PET-OMat-S+D3(BJ) (machine-learned potential) gives tantalum diarsenide (space group C2/m, #12) (biaxial ε_∥ = -2%, (001) plane) an energy relative to the unstrained structure of 13.60 meV/atom and an average in-plane normal stress (+ tensile, − compressive) of -6.268 GPa. PET-OMat-S (machine-learned potential) gives Ta2W4Mo (space group R-3m) (+2.4% uniaxial strain along [0001]) an energy relative to the unstrained structure of 6.921 meV/atom and a uniaxial stress (tension positive) of 5.476 GPa. DFT (LDA) gives CdO (space group Fm-3m) (+2.25% uniaxial strain along [001], other dimensions held) an energy relative to the unstrained structure of 4.065 meV/atom and a uniaxial stress (tension positive) of 4.690 GPa. PET-MAD-S 1.6 (machine-learned potential) predicts that Lu5SSe4 (space group I4/mmm, #139) (biaxial ε_∥ = -2%, (001) plane) has an energy relative to the unstrained structure of 13.63 meV/atom and an average in-plane normal stress (+ tensile, − compressive) of -5.303 GPa. PET-OMat-S+D3(BJ) (machine-learned potential) gives Al3GaInSb5 (space group Cm, #8) (biaxial ε_∥ = -0.8%, (001) plane) an energy relative to the unstrained structure of 0.914 meV/atom and an average in-plane normal stress (+ tensile, − compressive) of -0.608 GPa. DFT (LDA) predicts that IrO4Ru (space group Pmn2_1, #31) (biaxial ε_∥ = +2.4%, (001) plane) has an energy relative to the unstrained structure of 12.05 meV/atom and an average in-plane normal stress (+ tensile, − compressive) of 7.926 GPa. PET-MAD-S 1.6 (machine-learned potential) predicts that Bi2Pd3Se2 (space group C2/m, #12) (-0.75% strain applied along the [001] axis) has an energy relative to the unstrained structure of 0.115 meV/atom and a uniaxial stress (tension positive) of -0.236 GPa. rev-vdW-DF2 predicts that F8HfSn2 (space group C2/m, #12) (biaxial ε_∥ = +1.5%, (001) plane) has an energy relative to the unstrained structure of 1.109 meV/atom and an average in-plane normal stress (+ tensile, − compressive) of 0.888 GPa. DFT-PBEsol gives Cl6CsNaRbY (space group F-43m, #216) (biaxial ε_∥ = -0.8%, (001) plane) an energy relative to the unstrained structure of 0.788 meV/atom and an average in-plane normal stress (+ tensile, − compressive) of -0.424 GPa. DFT-r2SCAN predicts that Hg3Zn2S5 (space group R3m) (+2% biaxial strain in the (11-20) plane, other dimensions held) has an energy relative to the unstrained structure of 8.277 meV/atom and an average in-plane normal stress (+ tensile, − compressive) of 2.810 GPa. r2SCAN-L predicts that AsGa5InSb5 (space group P3m1, #156) (-1.2% strain applied along the [0001] axis) has an energy relative to the unstrained structure of 1.860 meV/atom and a uniaxial stress (tension positive) of -1.088 GPa. MACE-MPA-0 (machine-learned potential) predicts that N3Zr4 (space group R3m, #160) (biaxial ε_∥ = +1.6%, (0001) plane) has an energy relative to the unstrained structure of 7.593 meV/atom and an average in-plane normal stress (+ tensile, − compressive) of 5.330 GPa. PET-OMat-S (machine-learned potential) predicts that GaIn4Ti5 (space group P4/mmm, #123) (-1.5% strain applied along the [110] axis) has an energy relative to the unstrained structure of 1.150 meV/atom and a uniaxial stress (tension positive) of -1.213 GPa. HISS+SOC gives CSi9Sn4 (space group Cm, #8) (+1.6% [001] uniaxial strain, lateral dimensions fixed) an energy relative to the unstrained structure of 3.349 meV/atom and a uniaxial stress (tension positive) of 3.074 GPa. DFT-r2SCAN gives silica (space group Cc, #9) ([010]–[001] shear strain: +1.5%) an energy relative to the unstrained structure of 0.307 meV/atom and a tangential stress of 0.416 GPa. DFT-PBEsol predicts that alpha-cristobalite germanium dioxide (space group P4_12_12, #92) (-2.4% strain applied along the [110] axis) has an energy relative to the unstrained structure of 0.782 meV/atom and a uniaxial stress (tension positive) of -0.691 GPa.